First-principles data

* TiSi4C5 in R3m, no. 160: SevenNet-l3i5+D3(BJ) (machine-learned potential) Hill shear modulus 55.80 GPa, VRH-averaged elastic modulus E 151.4 GPa, elastic modulus C11 338.9 GPa, elastic modulus C12 115.1 GPa, elastic modulus C13 77.92 GPa, elastic modulus C33 369.0 GPa
* ScNiBi in F-43m, no. 216, same cell size and shape as ScNiSb: WC Hill shear modulus 71.22 GPa, VRH-averaged elastic modulus E 181.9 GPa, elastic modulus C11 242.8 GPa, elastic modulus C12 82.55 GPa, elastic modulus C44 65.85 GPa
* MnFe2Ni9 in P4/mmm, no. 123: MEAM (force field) Hill shear modulus 85.92 GPa, VRH-averaged elastic modulus E 222.8 GPa, elastic modulus C11 266.8 GPa, elastic modulus C12 139.5 GPa, elastic modulus C13 139.7 GPa, elastic modulus C33 269.8 GPa
* HfZrCl4F4 in P2, no. 3: SevenNet-l3i5+D3(BJ) (machine-learned potential) Hill shear modulus 4.90 GPa, VRH-averaged elastic modulus E 12.55 GPa
* MoN2 in P6_3/mmc, no. 194: AM05 Hill shear modulus 217.6 GPa, VRH-averaged elastic modulus E 540.8 GPa, elastic modulus C11 546.4 GPa, elastic modulus C12 186.9 GPa, elastic modulus C13 201.4 GPa
* NbSi4C5 in P3m1, no. 156: MACE-MPA-0 (machine-learned potential) Hill shear modulus 103.6 GPa, VRH-averaged elastic modulus E 260.8 GPa, elastic modulus C11 356.0 GPa, elastic modulus C12 106.7 GPa, elastic modulus C13 87.30 GPa, elastic modulus C33 349.7 GPa
* GaAlAsSb in P3m1: LDA Hill shear modulus 35.67 GPa, VRH-averaged elastic modulus E 90.26 GPa, elastic modulus C11 117.9 GPa, elastic modulus C12 43.09 GPa, elastic modulus C13 29.95 GPa
* CdZnSi2O6 in R3: MACE-MPA-0 (machine-learned potential) Hill shear modulus 54.84 GPa, VRH-averaged elastic modulus E 140.1 GPa, elastic modulus C11 337.1 GPa, elastic modulus C12 132.3 GPa, elastic modulus C13 36.78 GPa, elastic modulus C33 91.14 GPa
* W3MoO8 in P-6m2: rVV10 Hill shear modulus 59.29 GPa, VRH-averaged elastic modulus E 150.8 GPa, elastic modulus C11 490.9 GPa, elastic modulus C12 167.6 GPa, elastic modulus C13 14.42 GPa
* Al2NP in P3m1, no. 156: PET-OMat-S (machine-learned potential) Hill shear modulus 58.31 GPa, VRH-averaged elastic modulus E 149.4 GPa, elastic modulus C11 183.2 GPa, elastic modulus C12 62.19 GPa, elastic modulus C13 76.33 GPa, elastic modulus C33 239.5 GPa
* SiSSe in P3m1: PET-MAD-S 1.6+D3(BJ) (machine-learned potential) Hill shear modulus 32.26 GPa, VRH-averaged elastic modulus E 79.80 GPa, elastic modulus C11 174.5 GPa, elastic modulus C12 52.60 GPa, elastic modulus C13 7.07 GPa, elastic modulus C33 57.02 GPa
* In7PAs5Sb in R3m, no. 160: PET-OMAD-S (machine-learned potential) Hill shear modulus 24.56 GPa, VRH-averaged elastic modulus E 63.80 GPa, ν_VRH 0.299, calculated Vickers hardness (empirical relation) 3.709 GPa, isotropic aggregate VP 3.943 km s⁻¹, isotropic aggregate VS 2.112 km s⁻¹
* PdNi in P-6m2: EAM (force field) Hill shear modulus 45.72 GPa, VRH-averaged elastic modulus E 124.7 GPa, elastic modulus C11 228.4 GPa, elastic modulus C12 136.7 GPa, elastic modulus C13 98.55 GPa, elastic modulus C33 245.5 GPa
* Sc2GaN3 in P-3m1, no. 164: PET-OMat-S (machine-learned potential) Hill shear modulus 89.75 GPa, VRH-averaged elastic modulus E 233.8 GPa, elastic modulus C11 380.1 GPa, elastic modulus C12 128.6 GPa, elastic modulus C13 93.46 GPa, elastic modulus C33 384.5 GPa
* GaAlBi2 in P-4m2: PET-MAD-S 1.6 (machine-learned potential) Hill shear modulus 23.47 GPa, VRH-averaged elastic modulus E 59.68 GPa, elastic modulus C11 80.64 GPa, elastic modulus C12 17.19 GPa, elastic modulus C13 33.10 GPa, elastic modulus C33 63.87 GPa
* rock-salt LaSb in Fm-3m: r2SCAN+D4 Hill shear modulus 33.39 GPa, VRH-averaged elastic modulus E 83.68 GPa, elastic modulus C11 136.7 GPa, elastic modulus C12 16.30 GPa, elastic modulus C44 22.02 GPa, ν_VRH 0.253
* Pt3NiSi4 in Pm, no. 6: PET-OMat-S (machine-learned potential) Hill shear modulus 64.27 GPa, VRH-averaged elastic modulus E 171.3 GPa
* K4SnS4 in P-43m, no. 215: PET-MAD-S 1.6 (machine-learned potential) Hill shear modulus 11.22 GPa, VRH-averaged elastic modulus E 28.32 GPa, elastic modulus C11 39.66 GPa, elastic modulus C12 9.93 GPa, elastic modulus C44 9.29 GPa, ν_VRH 0.262
* Al3PAs2 in P3m1, no. 156: MACE-MPA-0 (machine-learned potential) Hill shear modulus 37.22 GPa, VRH-averaged elastic modulus E 97.82 GPa, elastic modulus C11 145.9 GPa, elastic modulus C12 62.93 GPa, elastic modulus C13 53.89 GPa, elastic modulus C33 155.6 GPa
* spinel Cd2SnO4: MACE-MPA-0 (machine-learned potential) Hill shear modulus 33.86 GPa, VRH-averaged elastic modulus E 92.38 GPa, total-energy difference E − E_Pbam 105.1 meV atom⁻¹, ν_VRH 0.364, isotropic aggregate VP 4.859 km s⁻¹, isotropic aggregate VS 2.246 km s⁻¹
* Ca2TiSnO6 in Amm2: rigid-ion Morse (force field) (remark: doubtful) Hill shear modulus 99.29 GPa, VRH-averaged elastic modulus E 248.5 GPa, ν_VRH 0.251, isotropic aggregate VP 8.002 km s⁻¹, isotropic aggregate VS 4.611 km s⁻¹, Debye temperature from elastic wave velocities 662.4 K
* HfZr4WN6 in Pm, no. 6: MACE-MPA-0 (machine-learned potential) Hill shear modulus 115.4 GPa, VRH-averaged elastic modulus E 302.4 GPa
* TiW6 in Fmmm, no. 69: EAM (force field) Hill shear modulus 128.3 GPa, VRH-averaged elastic modulus E 330.7 GPa, ν_VRH 0.288, isotropic aggregate VP 5.043 km s⁻¹, isotropic aggregate VS 2.750 km s⁻¹, Debye temperature from elastic wave velocities 361.7 K
* WMnCo2P2 in Pmn2_1, no. 31: MACE-MPA-0 (machine-learned potential) Hill shear modulus 100.8 GPa, VRH-averaged elastic modulus E 252.9 GPa, ν_VRH 0.254, isotropic aggregate VP 5.529 km s⁻¹, isotropic aggregate VS 3.175 km s⁻¹, Debye temperature from elastic wave velocities 464.1 K